Simulation summary

## the gas-phase dissociative electron attachment e⁻ + (CF3)2CO → CF3CO⁻ + CF3, parent molecule: hexafluoroacetone
B2GP-PLYP-D3(BJ)//ωB97X-D3(BJ) results
remark: not checked against measurements
thermochemical threshold at 0 K: 1.90 eV

## anation of [Au(H₂O)₄]³⁺ by C₂H₃O₂⁻ in aqueous medium to yield [Au(C₂H₄O₂)(OH)(H₂O)₂]²⁺ and H₂O, ligand, in any protonation state: acetate
DLPNO-CCSD(T)/CBS//B3LYP-D4 plus ωB97M-V/SMD solvation with no outer waters results
remark: the same calculation in ωB97M-V/SMD missed its lab check; the method's mean absolute error on like measurements is 9.5 log units
log stability constant (log₁₀ K) at 25 °C: 29.6